Calculated properties

- Si, defect pair of substitutional Sb and substitutional Zn (SbSi–ZnSi), charge 0, spin 1/2, about Cs symmetry, nucleus: Si with 4 Si at 2.35 to 2.36 Å, 3.79 Å from the atom with the most spin, mean of 2 alike, the higher in isotropic coupling's size of 2 such: r2SCAN on HSE06 geometries (remark: probably depends on the cell's size) Voronoi spin population of the atom 0.018 electrons